Calculated properties

When the (001) face of C49-TiSi2 (8.9 Å film) is calculated with DFT (r2SCAN), the D(E) averaged from about 0.2 eV below to about 0.2 eV above EF is 0.309 states/eV per atom.
We ran RPBE on the (110) face of CrAu4 in I4/m (9.2 Å film) and found that its D(E) averaged from about 0.2 eV below to about 0.2 eV above EF is 0.427 states/eV per atom, its DOS spin polarization near EF is 30.70 % and its maximum site-projected spin moment is 4.061 Bohr magnetons.
When a (111) film of PtFe3 (about 8 Å thick) is calculated with DFT (PBE), the D(E) averaged from about 0.2 eV below to about 0.2 eV above EF is 1.204 states/eV per atom, the DOS spin polarization near EF is -62.18 % and the maximum site-projected spin moment is 2.766 Bohr magnetons.
We ran DFT (PBEsol) on a sheet of GeSSe in P2/m (1 layer) and found that its D(E) averaged from about 0.2 eV below to about 0.2 eV above EF is 0.166 states/eV per atom.
When the (111) face of L12 Ni3Fe (4.1 Å film) is calculated with vdW-DF-cx, the D(E) averaged from about 0.2 eV below to about 0.2 eV above EF is 1.232 states/eV per atom, the DOS spin polarization near EF is -67.82 % and the maximum site-projected spin moment is 2.955 Bohr magnetons.
We ran DFT (PBEsol) on L11 PtPd in R-3m and found that its D(E) averaged from about 0.2 eV below to about 0.2 eV above EF is 1.837 states/eV per atom and its mean Fermi speed is 3.490 10⁵ m/s.
We ran DFT (LDA) on HfTiNbN3 in Imm2 and found that its D(E) averaged from about 0.2 eV below to about 0.2 eV above EF is 0.357 states/eV per atom.
We ran DFT (LDA) on NbWMo in Fmm2 and found that its D(E) averaged from about 0.2 eV below to about 0.2 eV above EF is 0.484 states/eV per atom and its mean Fermi speed is 8.284 10⁵ m/s.